{"formula": "m-HfO2 (P21/c)", "case": "in-plane cell vectors of the polar phase's (011) plane scaled by 0% biaxial strain, own orientation of lowest energy", "xc": "r²SCAN+rVV10", "effective number of nearest neighbors of Hf": 6.3, "average bond distance of Hf to its bonded neighbors [Å]": 2.134, "effective number of nearest neighbors of O": 3.2, "average bond distance of O to its bonded neighbors [Å]": 2.137}